low-density amorphous structure of InGaZnO4 at 5.53 grams per cubic centimetre, In atom (neighbours O at 1.97, 2.01, 2.07 and 2.20 Å; nearest metal Ga at 2.75 Å; 3.32 Å from the defect) at an O vacancy (charge +2; the missing O was bonded to 2 In and 1 Zn; nearest metals Zn at 2.8 Å, In at 2.9 Å, Zn at 3.2 Å, In at 3.3 Å and Ga at 3.6 Å)
functional: r2SCAN meta-GGA
remark: not checked against measurements; a learned potential made the glass; without the cell's charged background, about 0.2 eV higher per unit of positive charge; with the core hole its sign may differ
In 1s XPS binding energy shift (initial-state approximation) referenced to the mean of all In sites in the defect-free film: 0.20 eV
initial-state ΔBE(In 1s) vs. the same atom without the defect: 0.46 eV